With r2SCAN with semicore states, we obtain for the 18 Ga atoms in a-In-Ga-O (cation ratio In:Ga = 3:1) (quenched, defect-free, sample ID 7) (remark: such values missed their lab check; a learned potential made the glass) a ⁷¹Ga C_Q magnitude averaged over all sites of 17.6 MHz, an average absolute nuclear quadrupole coupling constant (C_Q) of ⁷¹Ga for the 10 sites with 4-fold oxygen coordination of 15.7 MHz and an average absolute nuclear quadrupole coupling constant (C_Q) of ⁷¹Ga for the 6 sites with 5-fold oxygen coordination of 21.9 MHz.